Computed values

Calculations on Mg2Cd2S3Se in C2 with r²SCAN yield a mean atomic volume of 24.8 Å^3/atom.
Calculations on orthorhombic SrCa$_2$MoN$_4$ in #31 with GGA-PBEsol yield a mean atomic volume of 17.0 Å^3/atom.
Calculations on tetragonal MoRh$_2$ in #139 with GGA-PBEsol yield a formation energy from the elements of -0.16 eV per atom.
With optB86b-vdW, we obtain for trigonal VCrP in #162 an electronic density of states near the Fermi level (within about 0.4 eV) of 0.587 states/eV per atom.
Calculations on monoclinic Ti$_3$Ni$_3$PtSb$_4$ in #8 (lattice fixed to that of Ti$_3$Ni$_3$PtBi$_4$) with GGA-PBEsol yield a theoretical lowest direct bandgap of 0.850 eV.
Calculations on cubic lanthanum titanium trioxide with r²SCAN yield an electronic density of states near the Fermi level (within about 0.2 eV) of 0.414 states/eV per atom.
With MS-B86bl, we obtain for Ni6Al5Si in Cmmm an electronic density of states near the Fermi level (within about 0.4 eV) of 0.379 states/eV per atom.
With r²SCAN, we obtain for triclinic ordered Zr$_{0.5}$Ti$_{1.5}$B in #1 (46% unlike-species pairs, P1 ordering) a mean atomic volume of 14.0 Å^3/atom.